First-principles data

| crystal | system | functional | remark | result |
|---|---|---|---|---|
| ZnO:Ta (P6₃mc) with [Ta] = 5.9×10²⁰ cm⁻³ (1.39% of Zn sites) | periodic array of neutral dopants, at the undoped r2SCAN lattice, site symmetry 3m, no spin-orbit coupling | TASK on r2SCAN geometries | the same calculation in HSE06 missed its lab check; another form is close in energy, and other methods may prefer it | m$_{opt}$,∥c (undoped host, RBA, matched electron concentration) 0.386 mₑ; in-plane (⊥ c) electron optical mass for the rigid-band host at equal carrier concentration 0.404 mₑ |
| Sb-substituted 2H-MoSe$_{2}$ (P63/mmc, 1% of Se replaced, N_Sb = 3.2×10²⁰ cm⁻³) | bulk layered crystal, periodic array of neutral dopants, at the undoped r2SCAN+rVV10 lattice, no spin-orbit coupling | TASK on r2SCAN+rVV10 geometries | the same calculation in HSE06 missed its lab check | rigid-band optical effective mass of the undoped host along the c axis at the same hole density 1.13 mₑ; optical mass for E ⊥ c in the rigid-band model of the undoped crystal at matched hole density 0.826 mₑ |